Simulation summary

AM05 predicts that BaO6SrTi2 (#99) has a conduction-band effective mass of 0.57 m0. DFT-r2SCAN gives Bi2KO6Ta (#99) a conduction-band effective mass of 0.39 m0. LDA (VWN) gives HgCl (I4/mmm) (+2% biaxial strain in the (100) plane) a conduction-band effective mass of 0.74 m0. GLLB-SC gives PtS5SeSn2 (#156) a conduction-band effective mass of 0.40 m0. PBE+D3(BJ) gives S5Se3W4 (#6) (+1% biaxial strain in the (001) plane) a conduction-band effective mass of 0.43 m0. rev-vdW-DF2 gives Mo3Se3Te5W (#156) (+1.12% shear strain between [1-100] and [0001]) a conduction-band effective mass of 0.46 m0. DFT-PBE gives GeMg2O6Si (#146) a conduction-band effective mass of 0.39 m0. DFT-r2SCAN predicts that H2Mg2O5Si (#44) has a conduction-band effective mass of 0.47 m0. optB88-vdW predicts that Mg2O5Zn3 (#44) has a conduction-band effective mass of 0.25 m0. DFT-PBE gives Sr2Cl2BrI (R3m) (+3.6% biaxial strain in the (0001) plane, other dimensions held) a conduction-band effective mass of 0.37 m0. DFT-PBEsol gives Cd6S5Se (P3m1) a conduction-band effective mass of 0.10 m0. DFT-r2SCAN gives GeO4Si (#216) a conduction-band effective mass of 0.50 m0. DFT-PBE predicts that Al5Ga2InN8 (#111) (-1.5% biaxial strain in the (001) plane, other dimensions held) has a conduction-band effective mass of 0.25 m0. When O3SrTi (Pm-3m) is measured, the electron mass is 1.3 m_e (density-of-states, degenerate n-type, Schottky barrier tunnelling). r2SCAN+rVV10 gives tausonite (O3SrTi) a conduction-band effective mass of 0.59 m0. DFT-PBE gives In2SiGeO7 (Cm) (-0.8% uniaxial strain along [001]) a conduction-band effective mass of 0.30 m0. DFT-PBEsol gives HfO8Zr3 (#38) a conduction-band effective mass of 0.79 m0.